compound, case, theory, remark, result
Fe_5 on clean monoclinic HfO₂(1̄11), "lowest-energy geometry found, no chemical reaction with the support", r2SCAN+rVV10, this method missed its lab check; rests on an intact structure that is metastable against reacting with the surface, "cluster binding energy per atom vs. separated adatoms on the surface (positive = bound) 1.12 eV; binding energy of one atom to the rest of the adsorbed cluster, relative to an isolated adatom (positive if bound) 1.75 eV"
bare Cu(111), "reaction [C2H4S]H* + RuO4 → [C2H4S]ORuO2(OH)* at a full inhibitor layer of ethanethiol (bound by EtSH → C2H5S* + ½ H2; 6.1 per nm²), 1.48 nm² cell, gas at 10 Pa", transition-state theory on r2SCAN+rVV10, "not checked against measurements; a product has no bond to the surface, and might desorb; each molecule is taken to wait as the bound ion; other bonds change too; with estimated vibrations", log10(k_−1/s⁻¹) for the reverse step at 250 °C -5.1
gaseous Co(SiH3)⁺, "quartet, cation of: (silyl)cobalt", PBE0-D3(BJ)//ωB97X-D3(BJ), "the doublet is spin-contaminated, so the true gap may differ much", doublet-state electronic energy with respect to the quartet state 0.40 eV
(001)-cut slab of θ-Al₂O₃ (C2/m) with 6 cationic layers and vacuum on both sides, "indices in the a, b, c = 11.8, 2.9, 5.6 Å setting, adsorbate-free", r2SCAN+rVV10, not checked against measurements; it may have no barrier to the lower form; only metastable, "surface formation energy (mean of both faces) 2.73 J/m^2; energy relative to the bulk α (corundum, R-3c) phase 561.8 meV per cation; energy relative to the most stable structure found for this film 6 meV per cation; absolute vacuum-level difference between the two surfaces 0.00 eV"